* fergusonite LuNbO4 [C2/c], Ag substituting for Nb, 1 in 4: DD-r²SCANH (remark: doubtful) calculated largest Eg near the Fermi energy 2.872 eV
* BaSr5S2Te2Se2 [Pm]: r2SCAN bulk modulus B 42 GPa